First-principles data

Calculations on an O atom (neighbours Ga at 1.83 Å (which has 4 O), Zn at 2.05 Å (5 O), Zn at 2.20 Å (5 O), In at 2.27 Å (6 O); 3.55 Å from the defect) at an O vacancy (charge +2; the missing O was bonded to 1 In, 2 Ga and 1 Zn; nearest metals In at 2.4 Å, Ga at 2.5 Å, Zn at 2.5 Å, Ga at 2.7 Å and Ga at 3.3 Å) in a-InGaZnO₄ at a low density of 5.53 g/cm³ with r²SCAN with half a core hole (remark: such values missed their lab check; a learned potential made the glass) yield a defect-induced shift of the same atom's O K-edge onset of 0.02 eV and an O K-edge absorption centroid shift relative to the same atom without the defect of 0.02 eV.